DFT-PBEsol predicts that the (10-10) surface of In3AsSb2 (space group P-3m1) (10.6 Å film) has a mean nearest-neighbor separation of 2.833 angstrom, a height difference between the highest and lowest nuclei in the film of 9.723 angstrom and a shortest interatomic distance d_min of 2.698 angstrom. optB86b-vdW predicts that ScInAl₂O₆ (space group R3) has a calculated max. energy gap near E_F of 3.584 eV and a calculated gap between the highest occupied and lowest unoccupied levels of 3.584 eV. HSE06@PBE gives a two-dimensional structure of BiSbSeTe₂ (space group C2/m) (2 layers thick) an E_vac − E_CBM of 4.31 eV. PBE+D3(BJ) predicts that the As_S defect in TiS₂ (space group P3̄m1) (1 out of 18) has a substitution energy E_sub of 2.00 eV. DFT-r2SCAN predicts that the Sb_Ge defect in A15 Nb₃Ge (space group Pm3̄n) (1 out of 8) (remark: doubtful) has an average DOS within approximately ±0.4 eV of the Fermi level of 0.917 states/eV per atom. DFT-PBE gives the Br_Te defect in wurtzite MgTe (space group P6₃mc) ((0001)-oriented, in-plane biaxial strain of -0.5%, 1 of 18 sites doped) a lattice parameter along the a axis of 4.585 angstrom, a unit-cell parameter c of 7.543 angstrom, a mean dopant–neighbour distance over the 4 closest atoms of 2.836 angstrom and a ΔV_atom/V_atom of 0.184 %. DFT-r2SCAN gives Pt₄BiSb₇ (space group R3) a mass density of 10.95 g/cm3, a mean nearest-neighbor separation of 2.696 angstrom, a lattice parameter along the a axis of 9.288 angstrom, a unit-cell parameter c of 11.22 angstrom, an average bond length from Bi to its 4 closest atoms of 2.795 angstrom and an average bond length from Sb to its 4 closest atoms of 2.734 angstrom. PBE+D3(BJ) gives ordered Cd₀.₅Zn₀.₅O (112̄0) (space group P3m1) (3.4-Å-thick slab) an E_vac − E_CBM of 4.34 eV. DFT-PBEsol gives the Hᵢ (q = 0) defect in Ti₃CN₂ (space group P3̄m1) (supercell of 48 atoms) an average DOS within approximately ±0.4 eV of the Fermi level of 0.344 states/eV per atom. PET-OMat-S+D3(BJ) (machine-learned potential) gives a sheet of Hf3S5Se (space group Cm) (2 layers) a cleavage energy of 0.42 J/m2. DFT-PBE predicts that the Mn_Co defect in Ta₄Co₂N (space group Fd3̄m) (1 out of 8) has a lattice parameter along the a axis of 11.60 angstrom, a mean dopant–neighbour distance over the 12 closest atoms of 2.754 angstrom and a ΔV_atom/V_atom of 0.064 %. DFT-r2SCAN predicts that Be₃ZnS₂Te₂ (112̄0) (space group R3m) (9.6-Å-thick slab) has an E_vac − E_CBM of 3.43 eV. PBE+D3(BJ) gives a two-dimensional structure of VSn₂PtS₈ (space group P2) (2 layers thick) (remark: doubtful: the cells may differ in a second way, such as a distortion that only some of them made, so their differences needn't come from the stated change) a cleavage energy of 0.36 J/m2. PET-OMat-S (machine-learned potential) predicts that ordered In₀.₅Al₀.₅As₀.₅Sb₀.₅ (112̄0) (space group R3m) (4.4-Å-thick slab) has a surface formation energy of 0.32 J/m2. PBE+D3(BJ) predicts that W₂MoS₅Se (space group Cm) has a hole eff. mass (directional harmonic avg.) of 0.790 m₀. WC predicts that the (0001) surface of hcp Ag (space group P63/mmc) (7.3 Å film) has an E_vac − E_F of 4.71 eV. When Ag (fcc, Fm-3m) is measured, the work function is 4.3 eV. HSE06+D4 gives a sheet of LiOH (space group P4/nmm) (2 layers) a calculated E_gap of 5.39 eV. DFT-PBEsol predicts that a (001)-oriented slab of Co₂Pd (≈12-Å-thick layer, film plane {110} in the underlying cubic frame, outermost Co exchanged for Ni) has an average DOS within approximately ±0.2 eV of the Fermi level of 1.401 states/eV per atom, a spin polarization around the Fermi energy of -76.63 % and a largest single-site spin moment (m_max) of 1.774 μ_B. DFT-r2SCAN gives Hf substituting for Zr in ZrNb3C4 (space group R-3m) (1 in 4) a substitution energy E_sub of -0.14 eV. HSE03 gives Li3BaGaTe4 (space group P-43m) a calculated max. energy gap near E_F of 1.929 eV and a calculated gap between the highest occupied and lowest unoccupied levels of 1.929 eV. r2SCAN+rVV10 predicts that the Va_Ga (q = 0) defect (4-fold site) in inverse spinel MgGa₂O₄ (space group Imma) (28-atom supercell, elemental reference states) (remark: doubtful: it includes the strain energy of another functional's geometry) has an E_f of 10.45 eV. DFT (LDA) gives HfTiN (100) (space group Cmmm) (13.9-Å-thick slab) (remark: doubtful: it includes the strain energy of another functional's geometry) a surface formation energy of 2.44 J/m2. DFT-PBE gives ordered Na₀.₅Li₀.₅Ta₀.₅Nb₀.₅O₃ (space group Cm) a calculated E_gap of 3.59 eV. DFT-r2SCAN predicts that substitutional vanadium on the tantalum site in TaW₂MoN₄ (space group P3̄m1) (1 out of 4) has an average DOS within approximately ±0.4 eV of the Fermi level of 0.427 states/eV per atom. DFT-r2SCAN predicts that Th₃Ge₂ (space group P4/mbm) has an average DOS within approximately ±0.2 eV of the Fermi level of 0.829 states/eV per atom. HSE06@PBE gives a sheet of Bi3SbSe6 (remark: doubtful) an E_vac − E_CBM of 4.76 eV. DFT (LDA) predicts that α-ZrSi (001) (space group Pnma) (10.6-Å-thick slab) has an average DOS within approximately ±0.2 eV of the Fermi level of 0.719 states/eV per atom. DFT (LDA) gives MoReS₄ (space group Pmmn) an average DOS within approximately ±0.4 eV of the Fermi level of 0.409 states/eV per atom. DFT-r2SCAN gives YCo₂Ge₂ (100) (space group I4/mmm) (3.9-Å-thick slab) (remark: doubtful: it includes the strain energy of another functional's geometry) a surface formation energy of 1.81 J/m2. PBE+D3(BJ) gives a neutral S vacancy (site 2 of 4) in Ta2WMoS8 (space group Pmm2) (24-atom cell) an average DOS within approximately ±0.4 eV of the Fermi level of 0.250 states/eV per atom. DFT-PBE gives the Hg_Ga defect (site 2 of 4) in Ga₄Al₂As₅N (space group Pm) (1 out of 8) (remark: doubtful: it includes the strain energy of another functional's geometry) a substitution energy E_sub of 1.68 eV. DFT-r2SCAN gives ThCd₃ (0001) (space group P6₃/mmc) (7.3-Å-thick slab) a surface formation energy of 1.03 J/m2.